{"formula": "MnFe3Ni", "sg": "R3m", "case": "(11-20) surface, 8.5 Å film", "xc": "PBEsol", "remark": "doubtful", "theoretical band gap [eV]": 0.00}
{"formula": "Al₂CoRu₂", "sg": "I4/mmm, no. 139", "xc": "PET-OMat-S (machine-learned potential)", "remark": "without LO-TO splitting", "highest zone-center phonon frequency [cm⁻¹]": 377}
{"formula": "ZnCd₂SeSTe", "sg": "Cm, no. 8", "xc": "PBEsol", "theoretical band gap [eV]": 0.00}
{"formula": "GaAlSSe2", "sg": "Cc", "case": "(010) surface, 5.7 Å film", "xc": "r2SCAN", "surface energy [J/m²]": 0.38}
{"formula": "TaWMo", "sg": "I4mm", "case": "(100) surface, 12.7 Å film", "xc": "HSE06", "remark": "doubtful: it includes the strain energy of another functional's geometry", "surface energy [J/m²]": 4.05}
{"formula": "NiTaSi", "sg": "R3̄m, no. 166", "case": "(101̄1) surface plane, 6.6 Å thick", "xc": "HSE06", "density of states within about 0.2 eV of the Fermi level [states/eV per atom]": 0.570}
{"formula": "ordered Si₀.₅Ge₀.₃Sn₀.₂", "sg": "Cm, no. 8", "xc": "TM", "remark": "doubtful: it includes the strain energy of another functional's geometry", "formation energy [eV per atom]": 0.07}
{"formula": "AlZr₂Si₂", "case": "(100)-oriented film, ~8 Å thick, indexed on the ordered crystal's axes, outermost Al replaced by Ga", "xc": "N12-SX", "density of states within about 0.2 eV of the Fermi level [states/eV per atom]": 0.338}
{"formula": "BeHg5Te6", "sg": "Cm", "case": "Ag substituting for Hg (site 1 of 3), 1 in 15", "xc": "r2SCAN", "substitution energy [eV]": 0.49}
{"formula": "AgRhTi₄", "sg": "P4/mmm, no. 123", "case": "(110) surface plane, 6.4 Å thick", "xc": "HSE06", "remark": "doubtful: it includes the strain energy of another functional's geometry", "surface energy [J/m²]": 2.23}
{"formula": "TaV2Ge6", "sg": "C222", "case": "(001) surface, 6.6 Å film", "xc": "PBEsol+DMFT", "largest lasting moment of a d shell in the paramagnet [μB]": 1.606, "largest instantaneous moment of a d shell [μB]": 2.450, "mass enhancement of the quasiparticles": 2.242}
{"formula": "ZrO₂", "case": "(110)-oriented film, ~7 Å thick", "xc": "HSE12s", "ionization potential [eV]": 6.99}
{"formula": "In₄AgAu", "sg": "P4/mmm, no. 123", "case": "(101) surface plane, 3.8 Å thick", "xc": "PBEsol", "theoretical band gap [eV]": 0.00}
{"formula": "PtNiO₄", "sg": "P2/m, no. 10", "xc": "BEEF-vdW", "volume [Å³ per atom]": 12.1}
{"formula": "SC16 GaAs", "sg": "Pa-3", "case": "Cl substituting for As, 1 in 16", "xc": "rev-vdW-DF2", "remark": "doubtful: it includes the strain energy of another functional's geometry", "substitution energy [eV]": -0.06}
{"formula": "In3AlN2P2", "sg": "Amm2", "case": "neutral P vacancy, 32-atom cell", "xc": "HSE06", "remark": "doubtful", "net spin moment of the cell [μB]": 0.250, "largest spin moment on one atom [μB]": 0.021}
{"formula": "In₂Pd", "sg": "I4/mcm, no. 140", "xc": "PBEsol", "remark": "without LO-TO splitting", "highest zone-center phonon frequency [cm⁻¹]": 208}
{"formula": "KCsSeF₆", "sg": "P312, no. 149", "case": "Liᵢ× center, 27-atom simulation cell, with respect to the elemental phases", "xc": "AM05", "formation energy [eV]": 0.14}
{"formula": "Hf₄SSe₅Te₂", "sg": "P3m1, no. 156", "xc": "SCAN", "density of states within about 0.4 eV of the Fermi level [states/eV per atom]": 0.187}
{"formula": "Au₅Pd₃Rh", "sg": "Imm2, no. 44", "xc": "r2SCAN", "remark": "doubtful", "energy of mixing from RhPd8 and RhAu8 in the I4/mmm structure [meV/atom]": -56.63}
{"formula": "InMnAgTe₃", "sg": "P1, no. 1", "case": "Se_Te center (next to 1 Ag, 1 In and 2 Mn), substituted fraction x = 1/18", "xc": "r2SCAN", "net spin moment of the cell [μB]": 0.000, "largest spin moment on one atom [μB]": 4.465}
{"formula": "OsTl₂PbO₆", "sg": "R3̄, no. 148", "xc": "PBEsol", "lattice constant a [Å]": 6.129, "lattice constant c [Å]": 13.72}
{"formula": "TiHf₅N₅", "sg": "C2/m, no. 12", "xc": "PBEsol", "elastic Debye temperature [K]": 476.3}
{"formula": "CsBH₄", "sg": "F4̄3m, no. 216", "case": "(001) surface plane, 14.4 Å thick", "xc": "HLE16", "electron affinity [eV]": 0.98}